First-principles data

When CaInAlS<sub>4</sub>(001) (Cmcm) (top layer half a layer of Ca, then S) is calculated with r²SCAN, the tensile surface stress averaged over directions is 1.2 N/m. We ran r²SCAN on CrNiB<sub>3</sub>(110) (Cmcm) (top layer half a layer of Cr, then half a layer of Cr and Ni) and found that its work function is 4.8 eV.